| Compound | Space group | Case | Theory | Remark | Result |
|---|---|---|---|---|---|
| tetragonal As4BeCdSi2 | No. 82 | evaluated at temperature T = 600 K | DFT (r2SCAN) | - | lattice thermal conductivity 7.2 W/(m K); lattice thermal conductivity without isotope scattering 7.3 W/(m K); κ_lat (grain size 100 nm) 3.6 W/(m K); phonon thermal diffusivity 3.9 mm²/s; volumetric specific heat at constant volume 1.87 MJ/(m³ K); heat-capacity-weighted mean anharmonic linewidth relative to frequency (%) 1.3 |
| monoclinic As2O8Zn3 | No. 14 | evaluated at temperature T = 300 K | DFT (r2SCAN) | - | lattice thermal conductivity 1.3 W/(m K); lattice thermal conductivity without isotope scattering 1.3 W/(m K); κ_lat (grain size 100 nm) 1.2 W/(m K); phonon thermal diffusivity 0.51 mm²/s; volumetric specific heat at constant volume 2.52 MJ/(m³ K); heat-capacity-weighted mean anharmonic linewidth relative to frequency (%) 5.3 |
| monoclinic Ga2SSe2 | No. 9 | evaluated at temperature T = 600 K | DFT (r2SCAN) | - | κph ∥ a 2.8 W/(m K); b-axis lattice thermal conductivity 2.4 W/(m K); κph ∥ c 3.8 W/(m K) |
| tetragonal BeCN2 | No. 122 | evaluated at temperature T = 600 K | DFT (r2SCAN) | - | κph ∥ a 8.0 W/(m K); b-axis lattice thermal conductivity 8.0 W/(m K); κph ∥ c 13 W/(m K) |
| triclinic AuCoF6 | No. 2 | evaluated at temperature T = 300 K | r2SCAN+U+rVV10 | - | lattice thermal conductivity 3.1 W/(m K); lattice thermal conductivity without isotope scattering 3.1 W/(m K); κ_lat (grain size 100 nm) 2.5 W/(m K); phonon thermal diffusivity 1.2 mm²/s; volumetric specific heat at constant volume 2.63 MJ/(m³ K); heat-capacity-weighted mean anharmonic linewidth relative to frequency (%) 4.2 |
| Al2O3 | Pna21 | at 600 K | DFT (r2SCAN) | - | lattice thermal conductivity 4.9 W/(m K); lattice thermal conductivity without isotope scattering 5.0 W/(m K); κ_lat (grain size 100 nm) 4.4 W/(m K); phonon thermal diffusivity 1.2 mm²/s; volumetric specific heat at constant volume 4.05 MJ/(m³ K); heat-capacity-weighted mean anharmonic linewidth relative to frequency (%) 2.9 |
| hexagonal Ba3HfMn2O9 | No. 194 | evaluated at temperature T = 600 K | r2SCAN+U | - | lattice thermal conductivity 3.2 W/(m K); lattice thermal conductivity without isotope scattering 3.2 W/(m K); κ_lat (grain size 100 nm) 2.5 W/(m K); phonon thermal diffusivity 1.1 mm²/s; volumetric specific heat at constant volume 2.93 MJ/(m³ K); heat-capacity-weighted mean anharmonic linewidth relative to frequency (%) 3.0 |
| L10 FePd | - | evaluated at temperature T = 600 K | DFT (r2SCAN) | metallic, and in good metals electrons carry most of the heat; by PBEsol, their part is 320 W/(m K) at 300 K; the lattice part leaves out scattering by electrons, so may be too high | κph ∥ a 4.3 W/(m K); b-axis lattice thermal conductivity 4.3 W/(m K); κph ∥ c 3.4 W/(m K) |
| monoclinic Fe2O5Rb4 | No. 15 | evaluated at temperature T = 300 K | r2SCAN+U | - | lattice thermal conductivity 0.91 W/(m K); lattice thermal conductivity without isotope scattering 0.91 W/(m K); κ_lat (grain size 100 nm) 0.83 W/(m K); phonon thermal diffusivity 0.51 mm²/s; volumetric specific heat at constant volume 1.80 MJ/(m³ K); heat-capacity-weighted mean anharmonic linewidth relative to frequency (%) 7.0 |
| orthorhombic CaMnO3 | - | evaluated at temperature T = 600 K | r2SCAN+U | - | lattice thermal conductivity 4.5 W/(m K); lattice thermal conductivity without isotope scattering 4.6 W/(m K); κ_lat (grain size 100 nm) 3.8 W/(m K); phonon thermal diffusivity 1.2 mm²/s; volumetric specific heat at constant volume 3.73 MJ/(m³ K); heat-capacity-weighted mean anharmonic linewidth relative to frequency (%) 3.9 |
| BaBiO2Cl | Cmcm | at 600 K | DFT (r2SCAN) | - | lattice thermal conductivity 1.8 W/(m K); lattice thermal conductivity without isotope scattering 1.8 W/(m K); κ_lat (grain size 100 nm) 1.6 W/(m K); phonon thermal diffusivity 1.0 mm²/s; volumetric specific heat at constant volume 1.81 MJ/(m³ K); heat-capacity-weighted mean anharmonic linewidth relative to frequency (%) 6.7 |
| hexagonal NaPSn | No. 186 | evaluated at temperature T = 300 K | r2SCAN+rVV10 | - | κph ∥ a 5.2 W/(m K); b-axis lattice thermal conductivity 5.2 W/(m K); κph ∥ c 1.7 W/(m K) |